DFT results

Task: estimate the ωB97M-V//r2SCAN+rVV10 result for the etch step (*O)2SiF2 + HF(g) + HF(g) → (*O)SiF3 + *OH + HF(g) (HF breaking the Si-O back bond, with a second HF as the proton's relay) on hydroxylated low-quartz SiO2(0001) with 9.7 geminal Si-OH per nm² (1.44 nm² cell) (remark: r2SCAN+rVV10 missed its lab check on barriers; a higher saddle may lie on the way; the saddle covers only a later part of the step).
Answer: activation barrier (from the adsorbed state) 1.36 eV and transition-state energy (relative to the separated reactants) 0.33 eV

Task: estimate the HSE06-D3(BJ)//r2SCAN+rVV10 result for the reaction GeH4(g) + H* → GeH3* + H2(g) (exchange with a surface group; the molecule's Ge atom gives one of its own H atoms to the leaving group, and takes the surface's) at a surface Si atom on Si(111) surface covered with adsorbed hydrogen (1.15 nm² cell) (remark: not checked against measurements; the saddle covers only part of the step).
Answer: activation barrier (from the adsorbed state) 2.16 eV, transition-state energy (relative to the separated reactants) 1.94 eV, reverse barrier (from the adsorbed products) 2.43 eV and overall barrier (largest rise from any state to a later one, desorption included) 2.16 eV